DFT results

Q: What does MACE-MPA-0 (machine-learned potential) give for Ir3Ni (R-3m)?
A: The wavenumber of the lowest-lying optical phonon at the Brillouin zone centre (negative if imaginary) is 78.52 cm⁻¹.